{"formula": "Al4Pd4Ca3", "sg": "Immm, no. 71", "xc": "r²SCAN", "electric field gradient Vzz at Al [×10²¹ V/m²]": 1.12, "EFG asymmetry (Al)": 0.65, "magnitude of CQ(Al) [MHz]": 3.98, "position of the highest-frequency peak in the aluminum NQR spectrum [MHz]": 1.12}
{"formula": "AlCrHf", "sg": "Imma, no. 74", "xc": "r²SCAN", "total DOS at the Fermi energy calculated with SOC [per eV per atom]": 0.83, "cohesive energy with SOC [eV atom⁻¹]": 4.64}
{"formula": "AuSr2Te", "sg": "Cmcm, no. 63", "xc": "r²SCAN+rVV10", "density of states at the Fermi level [per eV per atom]": 0.43}
{"formula": "Y2Pt2Ga", "sg": "C2/c", "xc": "r²SCAN", "first-neighbor distance r(Pt–Ga) [angstrom]": 2.61, "first-neighbor distance r(Y–Pt) [angstrom]": 2.93}
{"formula": "Pd4YSr2Ge3", "sg": "P-4m2, no. 115", "xc": "r²SCAN", "ratio of absorption cross-section to particle volume for a small sphere suspended in water at wavelengths of 400 to 700 nm [μm²/μm³]": 24, "ratio of absorption cross-section to particle volume for a small sphere suspended in water at wavelengths of 700 to 1350 nm [μm²/μm³]": 8.7}
{"formula": "Ti3RhAl2C", "sg": "Fd-3m", "xc": "r²SCAN", "elastic modulus c11 [GPa]": 321, "elastic modulus c12 [GPa]": 107, "elastic modulus c44 [GPa]": 114}
{"formula": "FeLaSi", "sg": "P4/nmm, no. 129", "xc": "r²SCAN", "silicon 3p occupation number per atom": 3.1, "normalized first moment of the occupied Si 3p projected density of states about EF [eV]": -2.78}
{"formula": "Hf3Lu4O12", "sg": "P-1, no. 2", "xc": "HSE", "calculated band gap [eV]": 6.20}
{"formula": "Sn9YCa2", "sg": "P4/mmm, no. 123", "xc": "r²SCAN", "shear modulus μ [GPa]": 25.9, "E [GPa]": 66.9, "Poisson coefficient": 0.29, "ρ [g/cc]": 6.52, "bulk modulus [GPa]": 54.1, "universal anisotropic index": 0.26}
{"formula": "ScRb6Se4", "sg": "P63mc, no. 186", "xc": "r²SCAN+rVV10", "mean Rb Bader volume [Å3]": 33.6, "mean Sc Bader volume [Å3]": 12.3, "mean Se Bader volume [Å3]": 48.9}
{"formula": "SnRb4S4", "sg": "P-43n, no. 218", "xc": "r²SCAN+rVV10", "bulk modulus B [GPa]": 23}
{"formula": "C2H4N4O", "sg": "P21/c, no. 14", "xc": "r²SCAN+rVV10", "first-neighbor distance r(H–N) [angstrom]": 1.02, "first-neighbor distance r(C–H) [angstrom]": 1.10, "nearest-neighbour N–N distance [angstrom]": 1.13, "first-neighbor distance r(C–O) [angstrom]": 1.24}
{"formula": "AuPd3Ba2", "sg": "R-3m, no. 166", "xc": "r²SCAN", "wavelength of the reflectance dip [nm]": 560, "reflectance R(λ_dip) [%]": 46}
{"formula": "HfDy3Tl3S8", "sg": "R-3m, no. 166", "xc": "r²SCAN+rVV10 shifted to the HSE06 gap", "remark": "4f levels left out", "calculated absorption edge offset above Eg [eV]": 1.00, "direct absorption onset at α = 10 μm⁻¹ [eV]": 3.25, "α at 589 nm (direct transitions only) [per μm]": 0.017, "limiting efficiency of a 0.5-micrometre-thick solar cell based on the direct absorption spectrum [%]": 6.2}
{"formula": "Sn2Zn2Ca", "sg": "C2/m, no. 12", "xc": "r²SCAN", "imaginary part of the interband dielectric function at 3 eV": 24, "imaginary part of the interband dielectric function at 5 eV": 5.0}
{"formula": "Zn2Mg3Sc2", "sg": "Cmmm, no. 65", "xc": "r²SCAN", "magnitude of CQ(Zn) [MHz]": 14.7, "position of the highest-frequency peak in the zinc NQR spectrum [MHz]": 4.16}